DFT results

r2SCAN+D4 run on caesium lithium sulphate [F-43m], at the lattice parameters of CsLiSeO4 finished: static εr = 8
r²SCAN run on Ba2CaCl6 [P-62m], at the lattice parameters of Ba2SrCl6 finished: static εr = 14
GGA-PBEsol run on Ba2Cu2Cd2S5 [C2/m], uniaxial [001] strain of +2%, laterally clamped (remark: doubtful) finished: static εr = 17
N12 run on InGaP2 [Cmmm], pressure: 6 GPa finished: static εr = 11